| formula | symmetry | method | result |
|---|---|---|---|
| Ba2MgAg4In3 | #115 | r²SCAN | Ba 5d PDOS at EF (states/eV/Ba atom) 0.93; Ag 4d PDOS at EF (states/eV/Ag atom) 0.072; In 5s PDOS at EF (states/eV/In atom) 0.059; In 5p PDOS at EF (states/eV/In atom) 1.23 |
| LaYAu2Si2 | #164 | r²SCAN | per-atom electron population of the occupied Au(5d) states 9.5; Au 5d-band center vs. EF (occupied states) -5.57 eV; per-atom electron population of the occupied Si(3p) states 3.3; Si 3p-band center vs. EF (occupied states) -2.75 eV |